## RuNi2Ge6 in P-3m1
WC results
remark: doubtful
density of electronic states g(E) within roughly 0.2 eV on either side of the Fermi level: 0.411 states/eV per atom